baddeleyite (ZrO2), defect pair of Nb at the Zr position and Sr at the Zr position (Nb_Zr–Sr_Zr), charge -2, spin 1/2, about C1 symmetry, nucleus: Sr with 7 O at 2.29 to 2.48 Å, part of the defect, 3.34 Å from the atom with the most spin; DD-PBE0 on HSE06 geometries; CQ(⁸⁷Sr) 40.8 MHz; N↑ − N↓ in the atom's Voronoi cell 0.000 electrons
HfZrO4 [Pc], Sr on Hf's site next to Sr on Hf's site, polar orthorhombic phase, Hf and Zr in alternate (001) planes, charge -1, spin 1/2, about C1 symmetry, nucleus: Sr with 8 O at 2.22 to 2.70 Å, part of the defect, 2.28 Å from the atom with the most spin; hybrid DFT (HSE06) (remark: this charge is never the stable one; the sign means little, as η is near 1); CQ(⁸⁷Sr) 50.8 MHz; EFG asymmetry parameter η 0.95